First-principles data

[DFT (r2SCAN)] AuCu4 (I4/m): ΔH_f = -0.02 eV/atom
[PBEsol+D3(BJ)] MgCd2STeSe (C2/c) (remark: doubtful: it includes the strain energy of another functional's geometry): ΔH_f = -0.64 eV/atom
[DFT (PBEsol)] Mg2Zn2Sn3HgTe8 (C2): ΔH_f = -0.25 eV/atom
[hybrid DFT (HSE06)] Fe5Ni (C2/m) (remark: not the ground state; doubtful: it includes the strain energy of another functional's geometry): ΔH_f = 0.33 eV/atom
[vdW-DF-cx] BaSr2Zn (P4mm) (remark: doubtful: it includes the strain energy of another functional's geometry): ΔH_f = 0.03 eV/atom
[PET-MAD-S 1.6 (machine-learned potential)] MoPt2Ge3 (Pmc21): ΔH_f = -0.35 eV/atom
[DFT (r2SCAN)] AlGa3S2Se4 (P1): ΔH_f = -0.82 eV/atom
[DFT (r2SCAN)] SrCaIrAuIn4 (P1): ΔH_f = -0.59 eV/atom
[DFT-LDA] PdSnSe4 (P21/c) (remark: doubtful: it includes the strain energy of another functional's geometry): ΔH_f = -0.22 eV/atom
[DFT (r2SCAN)] SrCa3Cd4P6 (Cm): ΔH_f = -0.85 eV/atom
[r²SCAN+SOC] RbSbS2 (P-1) (remark: doubtful: it includes the strain energy of another functional's geometry): ΔH_f = -0.88 eV/atom
[DFT (PBEsol)] Mg3ZnW4O16 (C2): ΔH_f = -2.39 eV/atom
[hybrid DFT (HSE06)] RaPo3 (P4/mbm): ΔH_f = -0.88 eV/atom
[PET-OMAD-S (machine-learned potential)] TiNbGaC (P-6m2): ΔH_f = -0.74 eV/atom
[PET-OMat-S (machine-learned potential)] CoPt5Ni6 (Immm): ΔH_f = -0.08 eV/atom
[WC] In5AsSb4 (I-4) (remark: doubtful: it includes the strain energy of another functional's geometry): ΔH_f = -0.10 eV/atom
[MS0] Sr2Au2Sb (Immm) (remark: doubtful: it includes the strain energy of another functional's geometry): ΔH_f = -0.84 eV/atom
[hybrid DFT (HSE06)] Au2GeBi2 (P-1) (remark: doubtful: it includes the strain energy of another functional's geometry): ΔH_f = 0.08 eV/atom
[PET-OMat-S (machine-learned potential)] Au9Cu (P2/m) (remark: doubtful): ΔH_f = -0.01 eV/atom
[MACE-MPA-0 (machine-learned potential)] Li2TlICl2 (I-42m): ΔH_f = -1.47 eV/atom
[r²SCAN+SOC] CaMg2Ir (Cmcm) (remark: doubtful: it includes the strain energy of another functional's geometry): ΔH_f = -0.35 eV/atom
[DFT (r2SCAN)] Mg5Rh6Sn (Cmmm): ΔH_f = -0.57 eV/atom
[DFT (r2SCAN)] Ni6Fe4CoPt (P1): ΔH_f = -0.09 eV/atom
[SevenNet-0 (machine-learned potential)] Co2NiCu (P3m1): ΔH_f = 0.06 eV/atom